First-principles data

Compound	Space group	Case	Functional	Remark	Result
NaLiCd2Al2F12	P312	-	r2SCAN+U, scaled to measurement	-	r²SCAN+U emission energy Eem of Mn²⁺ 2.49 eV
WAl₄Si₂ (100) surface	Cmcm	slab: large	RPBE	-	RPBE ΔE_ads(*Cl) -1.36 eV; ΔE_ads(OH) at the RPBE level -1.25 eV; RPBE adsorption energy of Cl relative to that of OH -0.11 eV
Hg₄CdTe₅	P3m1	-	r2SCAN+rVV10	-	magnetization M 0.00 μB/atom
LaZr₃N₅ (001) surface	C2/m	-	DFT (r2SCAN)	may be polar	γ_surf 1.60 J m⁻²
Th₆Pd₁₆In₇	Fm-3m	-	DFT (r2SCAN)	-	bulk elastic modulus 120 GPa
SrBe₄O₅	C2	-	DFT (r2SCAN)	-	elastic modulus 220 GPa
SrLaScIrSiO₃	P4/nmm	-	DFT (r2SCAN)	-	surface energy for the energetically favored orientation and termination 0.80 J m⁻²; work function Φ for the most stable facet and termination 2.56 eV
NdCuCl₄	I4₁/a	-	r2SCAN+rVV10	-	atomic volume 23.0 Å³/atom